{"compound": "CuTe2Se2", "space_group": "C2/c", "method": "r²SCAN+rVV10", "interband part of Im ε(ω) at a photon energy of 0.5 eV": 60, "interband part of Im ε(ω) at a photon energy of 0.75 eV": 25, "interband part of Im ε(ω) at a photon energy of 1 eV": 17, "interband part of Im ε(ω) at a photon energy of 1.25 eV": 13, "interband part of Im ε(ω) at a photon energy of 1.5 eV": 16, "interband part of Im ε(ω) at a photon energy of 2 eV": 11}
{"compound": "PtTiSe4", "space_group": "P2/m", "method": "HSE06 hybrid DFT", "calculated energy band gap [eV]": 0.5}
{"compound": "Sr3Mn2O5Cl2", "space_group": "I4/mmm", "method": "r²SCAN+U", "Sr-4d N(E_F) per eV per Sr atom": 0.014, "Mn-3d N(E_F) per eV per Mn atom": 0.48, "O-2p N(E_F) per eV per O atom": 0.19, "Cl-3p N(E_F) per eV per Cl atom": 0.027}
{"compound": "TaNi9Ga2", "space_group": "P4/mmm", "method": "r2SCAN meta-GGA", "shortest Ni–Ga bond length [Å]": 2.48, "shortest Ni–Ni bond length [Å]": 2.49, "shortest Ta–Ni bond length [Å]": 2.54}
{"compound": "BaCaCuSi3", "space_group": "Fmmm", "method": "r2SCAN meta-GGA", "Ba-5d N(E_F) per eV per Ba atom": 0.18, "Ca-3d N(E_F) per eV per Ca atom": 0.16, "Cu-3d N(E_F) per eV per Cu atom": 0.045, "Si-3p N(E_F) per eV per Si atom": 0.15}
{"compound": "Ni3GaTe2", "space_group": "P63/mmc", "method": "r²SCAN+rVV10", "ΔH_f [eV/atom]": -0.3}
{"compound": "HfRh4Zn3", "space_group": "R-3m", "method": "r2SCAN meta-GGA", "average Hf Bader charge [e]": 1.75, "average Rh Bader charge [e]": -0.73, "average Zn Bader charge [e]": 0.39}
{"compound": "La2RhGe3", "space_group": "P6/mmm", "method": "r2SCAN meta-GGA", "DOS(E_F) [per eV per atom]": 0.49}
{"compound": "ordered ScGa0.8Al0.2", "space_group": "P4/mmm", "method": "r2SCAN meta-GGA", "number of 3p electrons per aluminum atom in filled states": 2.3, "normalized first moment of the occupied Al 3p projected density of states about E_F [eV]": -2.82}
{"compound": "La2Sc4Si3O2", "space_group": "I4/mmm", "method": "r2SCAN meta-GGA", "ε′(633 nm)": 7.6, "imaginary relative permittivity (2nk) at 633 nm": 13}
{"compound": "Pb4CdTe5", "space_group": "I4/mmm", "method": "r²SCAN+rVV10", "average volume per atom [A^3/atom]": 33}
{"compound": "Rb2CrAgH6", "space_group": "P-3m1", "method": "r²SCAN shifted to the HSE06 gap", "ordinary index n_o at 589 nm (E ⊥ c)": 1.79, "refractive index n_c at 589 nm": 2.12}
{"compound": "GdZnSn2", "space_group": "P4/nmm", "method": "r2SCAN meta-GGA", "D(E_F) with spin-orbit interaction [per eV per atom]": 0.35}
{"compound": "W2Ni5Pt5", "space_group": "C2/m", "method": "r2SCAN meta-GGA", "number of 5d electrons per tungsten atom in filled states": 4.9, "normalized first moment of the occupied W 5d projected density of states about E_F [eV]": -3.95, "number of 3d electrons per nickel atom in filled states": 8.8, "normalized first moment of the occupied Ni 3d projected density of states about E_F [eV]": -1.83, "number of 5d electrons per platinum atom in filled states": 8.9, "normalized first moment of the occupied Pt 5d projected density of states about E_F [eV]": -4.34}
{"compound": "La4AuSe2S", "space_group": "P2/m", "method": "r²SCAN+rVV10", "reflectivity at 450 nm [%]": 17, "reflectivity at 550 nm [%]": 23, "reflectivity at 633 nm [%]": 47, "reflectivity at 650 nm [%]": 50}
{"compound": "K4PbU3O12", "space_group": "Im-3m", "method": "r2SCAN meta-GGA", "calculated band gap with SOC [eV]": 1.53}